Calculated properties

unpassivated Si(111)-2×2 surface with silicon adatoms, reaction Si4H10(g) → Si2H5* + Si2H5* (dissociative adsorption; Si2H5 goes to the Si rest atom and Si2H5 to the Si adatom) at an adatom and the nearest rest atom (bare Si and bare Si), 1.54 nm² cell by r²SCAN+rVV10 => Si-Si distance at the transition state (a bond that the reaction forms, shorter of two) 2.83 Å, Si-Si distance at the transition state (a bond that the reaction forms, longer of two) 3.01 Å, TS bond length of the Si–Si bond that is cleaved 2.47 Å, lower bound on the imaginary mode frequency at the first-order saddle point 99 cm⁻¹